First-principles data

r2SCAN+rVV10 run on MnTa2S6 (C2/m) finished: net magnetization = 0.00 Bohr magnetons per atom
DFT-r2SCAN run on tetragonal TiNbSi2Sb2 (P4mm) finished: Ti 3d partial density of states at the Fermi level per eV per Ti atom = 0.72, Nb 4d partial density of states at the Fermi level per eV per Nb atom = 0.58, Si 3p partial density of states at the Fermi level per eV per Si atom = 0.084, Sb 5s partial density of states at the Fermi level per eV per Sb atom = 0.009, Sb 5p partial density of states at the Fermi level per eV per Sb atom = 0.13
DFT-r2SCAN run on orthorhombic Sc2RhIrAl4 (Amm2) finished: absorption cross section per particle volume (C_abs/V) for a small sphere immersed in water, 400 to 700 nm = 19 μm²/μm³, absorption cross section per particle volume (C_abs/V) for a small sphere immersed in water, 700 to 1350 nm = 5.4 μm²/μm³
DFT-r2SCAN run on monoclinic Y2Ir2Ga (C2/c) finished: ε_2 at 0.5 eV excluding the intraband (Drude) term = 60, ε_2 at 0.75 eV excluding the intraband (Drude) term = 40, ε_2 at 1 eV excluding the intraband (Drude) term = 33, ε_2 at 1.25 eV excluding the intraband (Drude) term = 27, ε_2 at 1.5 eV excluding the intraband (Drude) term = 23, ε_2 at 2 eV excluding the intraband (Drude) term = 17
r2SCAN+rVV10 run on triclinic C12H32Se2Si4 (P-1) finished: average net Bader charge per Si atom = 2.17 e, average net Bader charge per C atom = -0.82 e, average net Bader charge per H atom = 0.03 e, average net Bader charge per Se atom = 0.16 e
DFT-r2SCAN run on tetragonal Sc4ZrCo (P4/mmm) finished: absolute value of the nuclear quadrupole coupling constant of cobalt = 9.73 MHz, highest-frequency Co NQR line = 2.08 MHz
DFT-r2SCAN run on trigonal ZrFe2P2 (P-3m1) finished: calculated bandgap = 0.00 eV
DFT-r2SCAN run on V6Mo5Sb (Immm) finished: average net Bader charge per V atom = 0.67 e, average net Bader charge per Mo atom = -0.60 e, average net Bader charge per Sb atom = -1.01 e
r2SCAN shifted to the HSE06 gap run on orthorhombic Cs2ZnSn (Cmcm) finished: refractive index for 589 nm light polarised parallel to the a-axis = 2.91, refractive index n along [010] at λ = 589 nm = 3.97, refractive index n_c at 589 nm = 4.09
DFT-r2SCAN run on cubic Ni21Ga2B6 (Fm-3m) finished: average net Bader charge per Ni atom = 0.03 e, average net Bader charge per Ga atom = 0.55 e, average net Bader charge per B atom = -0.29 e
r2SCAN + SOC run on triclinic C13H15NO (P-1) finished: spin-orbit-induced spin splitting in the valence band = 0.00 meV, valence-band spin-splitting coefficient α = 0.00 eV Å, conduction-band spin splitting = 0.00 meV, spin-splitting parameter α of the conduction band = 0.00 eV Å
r2SCAN+rVV10 run on trigonal Cs3Sb2Br6Cl3 (P-3m1) finished: heat of formation = -1.47 eV per atom